Calculated properties

silicon replacing aluminum paired with carbon replacing nitrogen at the 180-degree domain wall on (11-20) in wurtzite AlN, armchair polarity inversion boundary, defect pair with q = 0 at (0.333, 0.667, 0) and (0.333, 0.667, -0.5) in nonpolar parent coordinates, areal pair density 1/(107 Å²), migrating boundary held planar
functional: r2SCAN on r2SCAN+rVV10 geometries
remark: not checked against measurements
energy barrier for the DW to step through the point defect, easy direction of motion: 1.365 eV
barrier to the wall stepping through the defect in the less favorable direction: 2.093 eV
highest overall energy barrier for domain-wall motion past the defect in the easier direction: 2.089 eV
largest overall uphill energy for the domain wall to get past the defect, harder of the two directions: 2.846 eV
activation energy for motion of an equal area of pristine domain wall: 2.048 eV

Y2O3 (Ia-3), bixbyite (Ia-3), pulled along [100], other stress components allowed to relax
functional: r2SCAN
remark: past the first instability in r2SCAN
σ_true at 24.4% tensile strain: 35.2 GPa
σ_true at 25% tensile strain: 34.9 GPa

amorphous Ga2O3, Ga atom (bonded to 5 O; 3.57 Å from the defect) at interstitial H (charge +1; as a hydroxyl; nearest metals Ga at 2.4 Å, Ga at 2.4 Å, Ga at 2.6 Å, Ga at 2.7 Å and Ga at 3.4 Å)
functional: r2SCAN
remark: such values missed their lab check; a learned potential made the glass; the sign means little, as η is near 1
C_Q(⁷¹Ga): 8.8 MHz
EFG tensor asymmetry: 0.91

baddeleyite (ZrO2), La-Cl pair (LaZr–ClO), charge -1, spin 1/2, on the O site with 3 Zr at a mean 2.09 Å, about C1 symmetry, nucleus: Cl with 2 Zr at 2.46 to 2.49 Å, 2 O at 2.60 to 2.67 Å and 1 La at 2.78 Å, part of the defect, 2.49 Å from the atom with the most spin
functional: r2SCAN on HSE06 geometries
remark: the sign means little, as η is near 1
³⁵Cl quadrupole coupling constant: -11.5 MHz

clean (110) surface of molybdenum, surface Mo atom (bonded to 10 Mo, and to 2 C and Ni of the adsorbate; 0.2 Å above the adsorbate-free surface's top heavy atom; one of 3 alike) beside intact adsorbed NiCp2, θ = 0.89 nm⁻²
functional: r2SCAN ΔSCF on r2SCAN+rVV10 geometries
remark: its lab check passed, but had no case like this; partly dissociated, with a bond stretched by over 18%; at best metastable, as a reacted form is lower
binding energy of the Mo 3d5/2 photoemission line (zero at the Fermi level, calibrated using one measured line): 227.84 eV
Mo 3d5/2 BE shift from the substrate signal: -0.06 eV
initial-state Mo 3d5/2 chemical shift referenced to the substrate signal: 0.08 eV
Mo 3d5/2 core-level shift from the substrate line (final-state part only): -0.14 eV

clean (111) surface of rhodium, surface Rh atom (bonded to 9 Rh, and to P of the adsorbate; 0.1 Å above the adsorbate-free surface's top heavy atom) beside intact adsorbed PCl3, θ = 1.01 nm⁻²
functional: RPBE ΔSCF on r2SCAN+rVV10 geometries
remark: its lab check passed, but had no case like this; at best metastable, as a reacted form is lower
binding energy of the Rh 3d5/2 photoemission line (zero at the Fermi level, calibrated using one measured line): 307.43 eV
Rh 3d5/2 BE shift from the substrate signal: 0.21 eV

Si(111) surface terminated by one H per top-layer Si, after replacement of 7.8 per nm² of the H by F, one impact of a neutral 50 eV Ar atom, incident at 0° to the surface normal, trajectory 1.72 Å from F (height 1.6 Å above the top) and 1.72 Å from a top-level Si, 0 K slab, depth zero at the host's highest atom and increasing inward
functional: r2SCAN molecular dynamics
remark: the slab is thin for this impact; one trajectory, not a mean
instantaneous depth of the bombarding particle 0.8 fs into the trajectory: -4.33 Å
instantaneous depth of the bombarding particle 5 fs into the trajectory: -3.68 Å
instantaneous depth of the bombarding particle 9.2 fs into the trajectory: -3.03 Å
instantaneous depth of the bombarding particle 13.4 fs into the trajectory: -2.39 Å
instantaneous depth of the bombarding particle 17.7 fs into the trajectory: -1.75 Å
instantaneous depth of the bombarding particle 22.1 fs into the trajectory: -1.12 Å

SiOCH(CH3)2* dissociation into CH3CH(CH3)O* and Si* on the Si/Ti-terminated Ti5Si3(0001) surface
functional: rev-vdW-DF2
remark: not checked against measurements; the program warned about an electronic state
reaction energy with each species adsorbed separately: -1.31 eV

Cl_O defect in a-Ga-Zn-O (Ga/Zn = 2/1)
functional: DD-PBE0
remark: a learned potential made the glass; not checked against measurements; a lower hop is often missed; one hop doesn't show how mobile it is
SD of the lowest hop barrier over sites, Cl hopping at charge +1: 0.89 eV

near-interface N dangling bond back-bonded to two Si and one Ga for Si3N4 on polar Al0.25Ga0.75N faces, 1.3 Å deep in a-Si3N4 beyond interface no. 1 (metal-polar Al0.25Ga0.75N(0001))
functional: TASK
remark: one site in one model; shallow levels aren't counted; the carrier is trapped on other atoms nearby
stable defect charge at EF − EV = 0, with EV that of Al0.25Ga0.75N: 1 e
stable charge state at the CBM of Al0.25Ga0.75N: -1 e

otherwise H-terminated Si(110), reaction GeCl3* + H* → GeCl2* + HCl(g) (elimination from an adsorbed fragment; the group's Cl leaves with the other site's H, and its Ge atom bonds to that site) at two bonded surface atoms (Ge-GeCl3 and Ge-H), lateral cell size 1.25 nm²
functional: transition-state theory on HSE06-D3(BJ)//r2SCAN+rVV10 with a ωB97M-V cluster correction
remark: not checked against measurements; the saddle may be that of another motion
lg(k/s⁻¹) for passage through the transition state at 400 °C: -1.8
lg(k/s⁻¹) for passage through the transition state at 600 °C: 2.0
lg(k/s⁻¹) for passage through the transition state at 800 °C: 4.4
lg(k/s⁻¹) for passage through the transition state at 1000 °C: 6.0

shorted capacitor of polar (Pca21) Hf0.5Zr0.5O2 (001) on Ti-ended TiN(111) and under Pd(111), 8 cation planes thick, ordered alloy, rock-salt TiN and fcc Pd strained to fit the film, abrupt single-domain model, polarization counted from cubic fluorite, at the top electrode
functional: PBEsol with a finer k-mesh on r2SCAN+rVV10 geometries
remark: the same calculation in r2SCAN+rVV10 missed its lab check; the top electrode is strained by up to 5.4%; includes any change in the interface's bonding
switching-induced shift of the electron injection barrier (P away from minus toward the electrode): -1.20 eV

clean m-HfO2(001), surface Hf atom (bonded to 6 O; 0.9 Å below the adsorbate-free surface's top heavy atom) beside reacted HCOOH (split into CHO2 (on Hf) and H (on O)), θ = 0.95 nm⁻²
functional: HSE06 ΔSCF on r2SCAN+rVV10 geometries
remark: its lab check passed, but had no case like this; the surface is metastable, as it has a lower form; its calibration, in a metal, may not carry over; other products may be lower; less sure for a transition metal in a compound
Hf 4f7/2 binding energy (referenced to the vacuum level of the adsorbate-free surface, calibrated to one measured line): 22.13 eV

ZrC (Fm-3m), vacancy-mediated Pd diffusion, occupying the C lattice site, associated with a missing C atom
functional: optB86b-vdW on r2SCAN geometries
remark: not checked against measurements; activation energies built on it missed their lab check
3D migration barrier: 3.18 eV
maximum saddle-point energy of the dopant-moving jumps, with the lowest dopant–vacancy pair as zero: 1.70 eV

aqueous-phase reaction of F⁻ with SiH2(SiH3)-SiH3 (Si cluster model) that breaks the Si-Si bond, 2 added explicit waters, c(etchant) = 1 mol/L, along the associative path
functional: PBE0-D3(BJ)/SMD//B3LYP-D4
remark: this method missed its lab check
G_rel of the reactant complex (RC) at 25 °C, with the infinitely separated reactants set to zero: 33.5 kJ mol⁻¹
Gibbs free energy of the first transition state (Si-F bond formation) relative to the separated reactants at 25 °C: 52.9 kJ mol⁻¹
relative Gibbs energy of intermediate 1 (adduct, 25 °C, separated reactants = 0): 46.0 kJ mol⁻¹
relative Gibbs energy ΔG of INT2 (bond cleaved, incoming group bound to the central atom, 25 °C, separated reactants as zero): 91.8 kJ mol⁻¹
relative Gibbs energy of TS3 at 25 °C (Si-O bond formation and H transfer, separated reactants = 0): 89.5 kJ mol⁻¹
G(product complex) − G(separated reactants) at 25 °C: -15.0 kJ mol⁻¹

the aqueous cleavage of the In-O bond of In(OH)F(H2O)-OIn(OH)2(H2O) (a cluster model of In2O3) by water, 3 further explicit waters, in pure water, hydrolysis
functional: ωB97M-V/SMD//B3LYP-D4
remark: this method missed its lab check; the metal has fewer neighbors than in many solids, so may react far more easily than its film; the metal may hold too few waters; ωB97M-V's barriers on metals are below measured ones; forms with a further bridge, which can be much lower, were left out
gas-phase electronic energy term in the Gibbs free energy barrier ΔG‡ at 25 °C: 34.8 kJ mol⁻¹
continuum solvation term of the activation Gibbs energy ΔG‡ at 25 °C: 0.0 kJ mol⁻¹
ΔZPE term of the free-energy barrier ΔG‡ at 25 °C: -0.3 kJ mol⁻¹
ΔH_therm contribution to ΔG‡(25 °C): -3.7 kJ mol⁻¹
entropic contribution (−TΔS‡) to the Gibbs free energy of activation at 25 °C: 7.0 kJ mol⁻¹